Calculated properties

the aqueous cleavage of the Si-N bond of Si(OH)2F-NHSiH3 (a cluster model of silicon nitride) by two HF, 3 further explicit waters, etchant at 1 mol/L, its parts already together, an alternative to the lowest path found, associative path by ωB97M-V/C-PCM//B3LYP-D4 (remark: this method missed its lab check; ωB97M-V's Si-N barriers are far below those from measured etch rates) => Gibbs energy of activation at 25 °C taken as the largest increase from the reactants or any preceding minimum 54.9 kJ mol⁻¹
a-InGaO (In:Ga = 1:2), Ga atom (bonded to 5 O; 3.07 Å from the defect) at interstitial H (charge -1; as H on metal; nearest metals Ga at 1.6 Å, Ga at 2.2 Å, Ga at 2.6 Å, In at 2.8 Å and Ga at 3.1 Å) by HSE06 on r2SCAN geometries (remark: such values missed their lab check; a learned potential made the glass; usually not the lowest form at this charge) => NQCC C_Q for Ga-71 -15.4 MHz
*(CH3)3CNH2 → *(CH3)3CNH + *H on Mo(110) predosed with bromine to 5.3 atoms nm⁻², lateral cell area: 1.12 nm² by optB88-vdW//rev-vdW-DF2 (remark: the same calculation in rev-vdW-DF2 missed its lab check on clean surfaces' barriers; the layer rearranges into a higher form than its reference, and a lower one may exist; any barrier to entering the layer is left out) => transition-state level on the energy profile, with the gas-phase reactant as zero 0.06 eV
Ga-Y co-doped h-BN-like AlN (4.17% Ga, 4.17% Y of cation sites), constrained to be planar, stress-free, Al44Ga2Y2N48 SQS supercell, one configuration by r2SCAN+rVV10 => effective coordination number of Al 4.6, mean interatomic distance from Al to its bonded neighbors 1.950 Å, effective coordination number of Ga 4.6, mean interatomic distance from Ga to its bonded neighbors 2.008 Å, effective coordination number of Y 4.9, mean interatomic distance from Y to its bonded neighbors 2.186 Å
HfS2, P-3m1 phase, with 2.08% of S replaced by Br (6.2 × 10^20 cm^-3), neutral dopants periodically arranged in the layered bulk, cell fixed to the undoped r2SCAN+rVV10 one, spin-orbit interaction omitted by r2SCAN on r2SCAN+rVV10 geometries (remark: the same calculation in HSE06 missed its lab check) => optical effective mass for E ∥ c (pure host, rigid bands, equal electron count) 3.53 m_0, Drude effective mass transverse to the c axis of the dopant-free host with the same number of electrons in rigid bands 0.498 m_0
quartz (silica) (P3_221, No. 154), complex of C replacing O and the K interstitial, charge 0, spin 1/2, about C1 symmetry, nucleus: Si with 3 O at 1.60 to 1.64 Å and 1 C at 1.84 Å, 1.84 Å from the atom with the most spin by PBEsol on HSE06 geometries => spin-up minus spin-down electron count in the atom's Voronoi cell 0.013 electrons
gaseous Zr(NHtBu)(OMe)3⁺, doublet, cation of: (tert-butylamido)trimethoxozirconium by ωB97X-D3(BJ) => d(Zr–N) 2.280 Å, distance from central Zr to ligand O 1.898 Å, smallest nitrogen–zirconium–oxygen angle 102 degrees, largest ∠N–Zr–O 106 degrees, O-Zr-O bond angle (min.) 113 degrees, maximum O–Zr–O valence angle 115 degrees
the reaction CH2CHCH2* → CH2CHCH* + H* on Ir(100) by r2SCAN+rVV10//rev-vdW-DF2 (remark: not checked against measurements) => ΔrE for separately adsorbed species -0.56 eV
three-step thermal ALD process for MoSi2 with a MoOCl4 dose, a SiH4 dose and a H2 dose, in that order, on Mo/Si-terminated tetragonal MoSi2(110), doses: 10 Pa for 2 s then 100 Pa for 10 s then 100 Pa for 10 s, with 5 s purges by a mean-field microkinetic model on RPBE//rev-vdW-DF2 (worse than guessing on published processes) (remark: this model missed its lab check; some by-products' volatility is assumed; etching; that may be false, as this functional puts deposition too far uphill; the amount may depend on the film's assumed reach; etching may be this functional's error) => net Mo loading per cycle at T = 300 °C -0.22 atoms/nm², net Si loading per cycle at T = 300 °C -0.43 atoms/nm², net Mo loading per cycle at T = 400 °C -1.9 atoms/nm², net Si loading per cycle at T = 400 °C -3.9 atoms/nm²
amorphous indium gallium zinc oxide with an atomic ratio of In:Ga:Zn = 1:3:6, O atom (bonded to 1 Ga and 2 Zn; 3.11 Å from the defect) at an O vacancy holding two H (charge +2; as one H on metal and a hydroxyl; the missing O was bonded to 1 Ga and 3 Zn; nearest metals Ga at 1.6 Å, Zn at 2.1 Å, Zn at 2.1 Å, Zn at 2.6 Å and In at 3.4 Å) by HSE06 on r2SCAN geometries (remark: such values missed their lab check; a learned potential made the glass; the sign means little, as η is near 1) => electric quadrupole coupling constant C_Q of the O-17 nucleus 5.62 MHz
a single Au adatom at an A step (with a square microfacet) of Os(0001) by DFT-PBEsol (remark: the same calculation in r2SCAN+rVV10 missed its lab check on barriers) => terrace migration energy for hopping, upper terrace 0.146 eV, diffusion barrier for hopping along the lower step edge 0.561 eV, step-down diffusion barrier via the hopping mechanism, relative to the upper-edge site 0.141 eV, step-edge (Ehrlich–Schwoebel) barrier for interlayer hopping, descent saddle minus terrace saddle -0.223 eV
beta-Ga2O3 (C2/m), Be on Ga's site next to Mg on Ga's site, charge -1, spin 1/2, on the Ga site with 4 O at a mean 1.84 Å and the Ga site with 6 O at a mean 2.00 Å, about C1 symmetry, nucleus: O with 3 Ga at 1.86 to 1.96 Å, 2.61 Å from the atom with the most spin by r2SCAN on HSE06 geometries (remark: in a test radical the isotropic part was over 25% off the all-electron value) => ¹⁷O isotropic hyperfine coupling constant -24.2 MHz, A_dip(¹⁷O) (A∥ = A_iso + 2A_dip) -19.4 MHz